DFT results

O vacancy near the interface between amorphous HfO2 and monolayer MoS2, HfO2 on top, 3.0 Å into the amorphous HfO2 from interface 2, at a site bonded to 4 Hf by r2SCAN+rVV10 (remark: one site in one model; one charge is only metastable; a lower electronic state wasn't relaxed; the same calculation in HSE06 missed its lab check) → defect level (+1/0) above the valence band edge of monolayer MoS2 2.32 eV